* Nb$_{3}$Rh (space group P4/mmm, tetragonal): hybrid DFT (HSE06) (remark: doubtful: it includes the strain energy of another functional's geometry) energy per atom referenced to the Pm-3n structure 99.75 meV atom⁻¹